Calculated properties

Crystal	Symmetry	Theory	Bulk elastic modulus [GPa]
CrNb3	P4/mmm	PBEsol	197